Simulation summary

Sr3IrAu (C2/m); DFT (r2SCAN); quadrupole coupling size (Au): 187 MHz; highest NQR line (Au): 103 MHz
La5PdCu2 (I4/mcm); DFT (r2SCAN); states at Fermi level: 0.95 per eV per atom; unenhanced Sommerfeld coefficient: 17.92 mJ/(mol K²)